First-principles data

MnFe2Co (#10)
functional: DFT (LDA)
net magnetization: 1.9 μB per atom

Mn4Ni4P7 (#139)
functional: DFT-PBE
net magnetization: 0.6 μB per atom